1. fcc Cu(111)/hexagonal Si₃N₄(0001): r2SCAN+rVV10 with HSE06 band edges (remark: this method failed a lab check: a barrier's change between two metals on one substrate) n-type Schottky barrier height 4.22 eV, p-type Schottky barrier height 1.57 eV
2. AlₓGa₁₋ₓSb (x = 0.1875)/InAs₁₋ₓSbₓ (x = 0.1875) heterostructure on a (001) InAs substrate: HSE06+SOC conduction band lineup (InAs₀.₈₁₂₅Sb₀.₁₈₇₅ measured from Al₀.₁₈₇₅Ga₀.₈₁₂₅Sb) -0.994 eV, valence band lineup (Al₀.₁₈₇₅Ga₀.₈₁₂₅Sb measured from InAs₀.₈₁₂₅Sb₀.₁₈₇₅) 0.295 eV, calculated band gap of Al₀.₁₈₇₅Ga₀.₈₁₂₅Sb 0.810 eV, calculated band gap of InAs₀.₈₁₂₅Sb₀.₁₈₇₅ 0.112 eV
3. P-31c Ti6O(10-11) on Cmcm ScSi(111): r2SCAN+rVV10 ideal work of separation 3.10 J/m2, shortest interatomic distance across the interface 2.41 Å, work function difference (Ti₆O minus ScSi) -0.506 eV
4. Pnma Mg2SiO4(101) on P-42m AgIn5Se8(001): r2SCAN+rVV10 ideal work of separation 0.669 J/m2, shortest interatomic distance across the interface 2.15 Å, interfacial dipole shift -0.204 eV
5. cubic antiperovskite K₃OI(100) grown on cubic HfO₂(110): r2SCAN+rVV10 with HSE06 band edges valence band lineup (K₃OI measured from HfO₂) 0.179 eV, conduction band lineup (K₃OI measured from HfO₂) -2.90 eV
6. P63/mmc Zr(10-10) on R-3m CaCN2(01-12): r2SCAN+rVV10 (remark: this method failed a lab check: work of separation) ideal work of separation 1.22 J/m2
7. HfO₂ with a Cd overlayer: r2SCAN with HSE06 band edges (remark: a learned potential made the glass; doubtful) p-type Schottky barrier height 4.00 eV
8. bilayer with MoₓW₁₋ₓS₂ (x = 0.5) on top of WSeS: HSE06 with r2SCAN's spin-orbit shift calculated band gap of WSeS 1.90 eV, calculated band gap of Mo₀.₅W₀.₅S₂ 2.05 eV
9. TiN(100) contact to monolayer arsenene: r2SCAN+rVV10 with HSE06 band edges (remark: this method failed a lab check: a barrier's change between two contacts, against spectra) n-type Schottky barrier height 0.196 eV, p-type Schottky barrier height 1.91 eV
10. I-4 Hg2GeSe4(001) on Pm-3m BaSnO3(100): r2SCAN+rVV10 with HSE06 band edges valence band lineup (Hg₂GeSe₄ measured from BaSnO₃) 1.06 eV, conduction band lineup (Hg₂GeSe₄ measured from BaSnO₃) -0.407 eV
11. NaCl-type TbAs(100)/cubic LaN(100): r2SCAN+rVV10 with HSE06 band edges (remark: this method failed a lab check: a barrier's change between two metals on one substrate; 4f levels left out) n-type Schottky barrier height -0.164 eV, p-type Schottky barrier height 0.806 eV
12. Fm-3m Al(111) on Cmcm InI(010): r2SCAN+rVV10 with HSE06 band edges (remark: this method failed a lab check: a barrier's change between two metals on one substrate) n-type Schottky barrier height 0.607 eV, p-type Schottky barrier height 0.809 eV
13. hexagonal Ti₂AlC(0001)/orthorhombic MoO₃(100) stack: r2SCAN+rVV10 shortest interatomic distance across the interface 1.95 Å, interfacial dipole shift -1.69 eV
14. orthorhombic WP₂(021)/hexagonal TaB₂(10-11) stack, fit 2: r2SCAN+rVV10 ideal work of separation 1.67 J/m2, shortest interatomic distance across the interface 1.96 Å, work function difference (WP₂ minus TaB₂) 0.814 eV
15. Pm-3n V3Ge(100) on P-3m1 Nd2O3(0001), fit 2: r2SCAN+rVV10 with HSE06 band edges (remark: this method failed a lab check: a barrier's change between two metals on one substrate; 4f levels left out) n-type Schottky barrier height 1.35 eV, p-type Schottky barrier height 3.92 eV
16. orthorhombic HfSi(110)/tetragonal InGaP₂(001) [zincblende (100)] stack: r2SCAN+rVV10 shortest interatomic distance across the interface 2.22 Å, interfacial dipole shift 0.187 eV
17. body-centered cubic Li(100)/NaCl-type LaBi(100) stack: r2SCAN+rVV10 ideal work of separation 0.891 J/m2, shortest interatomic distance across the interface 2.80 Å, work function difference (Li minus LaBi) -0.798 eV
18. BiOCl on PtSeTe: r2SCAN+rVV10 with HSE06 band edges conduction band lineup (BiOCl measured from PtSeTe) -0.937 eV
19. amorphous SiO₂/HfO₂ gate stack with 50% Th–50% Ti oxide dipole layer: r2SCAN (remark: a learned potential made the glass) thickness added by the inserted layer 2.82 Å, formation energy per cation from the crystalline oxide 0.351 eV
20. tetragonal K₂MgH₄(001) grown on cubic InP(110): r2SCAN+rVV10 with HSE06 band edges valence band lineup (K₂MgH₄ measured from InP) -1.60 eV, conduction band lineup (K₂MgH₄ measured from InP) 1.62 eV
21. C-type Ho₂O₃(110)/B1 MgO(100) stack: r2SCAN+rVV10 ideal work of separation 0.996 J/m2, shortest interatomic distance across the interface 2.10 Å, interfacial dipole shift -0.298 eV
22. B3 BeTe(110)/tetragonal AlInP₂(112) [zincblende (110)] stack: r2SCAN+rVV10 ideal work of separation 1.57 J/m2, shortest interatomic distance across the interface 2.14 Å, interfacial dipole shift 0.00654 eV
23. amorphous SiO2/HfO2 with an oxide layer of 75% Ta and 25% Po: r2SCAN (remark: a learned potential made the glass) thickness added by the inserted layer 3.25 Å, formation energy per cation from the crystalline oxide 0.138 eV
24. Zn₀.₈Si₀.₂O₁.₂/GaN heterojunction: r2SCAN (remark: a learned potential made the glass) density of the dielectric 4.52 g/cm^3, optical dielectric constant of the insulator 3.34